[DFT-r2SCAN] CsZnF3 (cesium zinc trifluoride) (P6_3/mmc), (11-20) slab: surface energy = 0.50 J/m2
[DFT-r2SCAN] Cu2Be7SnTe10 (P-421m), (001) surface (remark: may be polar): surface energy = 0.52 J/m2
[DFT-r2SCAN] Co2 Pt1 (Immm), (051) slab: surface energy = 1.97 J/m2
[DFT-r2SCAN] Ac1 Al2 La1 O6 (P4/mmm), (100) slab: surface energy = 1.69 J/m2